{"formula": "intermetallic SrAu11Zn", "sg": "C2/m, monoclinic", "xc": "r2SCAN", "L* (CIELAB colour)": 84, "a*": 3, "b* (CIELAB color)": 14, "C*_ab": 14}